Calculated properties

formula	symmetry	case	theory	result
MgSeO3·2H2O	P21/c	electrons	r2SCAN+SOC	thermopower S with 1e+18 carriers/cm³ at room temperature -602 uV/K; thermopower S with 1e+19 carriers/cm³ at room temperature -405 uV/K; thermopower S with 1e+20 carriers/cm³ at room temperature -216 uV/K; thermopower S with 1e+21 carriers/cm³ at room temperature -75 uV/K
HfS2	P63/mmc	-	HSE06+SOC	intrinsic conductivity per unit relaxation time (σ/τ) at T = 900 K 0.00022 ×10¹⁸ per Ω m s
La3ScO6	#36	-	r²SCAN	Sc–O nearest-neighbor distance 1.97 Å; La–O nearest-neighbor distance 2.36 Å
LiVO2	#12	calculated at 300 K	r2SCAN+U	50% quantile of the κL-weighted phonon frequency distribution for a 100 nm grain size 176 cm⁻¹; 90% quantile of the κL-weighted phonon frequency distribution for a 100 nm grain size 412 cm⁻¹